First-principles data

compound & space group & system & theory & result \\
\hline
CGe₃Si₂ & P3m1 & +0.5% biaxial strain in the (10-10) plane & SCAN & average DOS within approximately ±0.2 eV of the Fermi level 0.068 states/eV per atom \\
C₂N₃Nb₅ & P-6m2 & - & optB86b-vdW & average DOS within approximately ±0.2 eV of the Fermi level 0.466 states/eV per atom \\
NW₂ & R-3m & at 8 GPa & SCAN+rVV10 & average DOS within approximately ±0.2 eV of the Fermi level 0.529 states/eV per atom; average vF 4.155 10⁵ m/s \\
Al₂LaPt₂ & P4/mmm & - & r2SCAN & average DOS within approximately ±0.2 eV of the Fermi level 0.588 states/eV per atom; intraband plasma frequency ωp (isotropic average) 5.883 eV; basal-plane Drude plasma energy ħω_p 6.749 eV; Drude plasma energy ħω_p along the c axis 3.569 eV; ⟨ρλ⟩ (orientational average) 9.941 10⁻¹⁶ Ω m²; ρ0λ within the basal plane 7.736 10⁻¹⁶ Ω m² \\
AlMgPdZr & F-43m & - & PBEsol & average DOS within approximately ±0.2 eV of the Fermi level 0.446 states/eV per atom; average vF 4.994 10⁵ m/s; modulus of rigidity (Hill average) 34.79 GPa; Young's modulus E in the Hill approximation 94.38 GPa; elastic constant C11 125.3 GPa; elastic constant C12 101.8 GPa \\
D022 Al₃V & - & -0.5% biaxial strain in the (110) plane & WC & average DOS within approximately ±0.2 eV of the Fermi level 0.247 states/eV per atom; average vF 2.003 10⁵ m/s \\
CuPd₅ & P4/mmm & - & vdW-DF-cx & average DOS within approximately ±0.2 eV of the Fermi level 1.767 states/eV per atom \\
Hf₄Mn & I4/m & - & PBEsol & average DOS within approximately ±0.2 eV of the Fermi level 0.950 states/eV per atom \\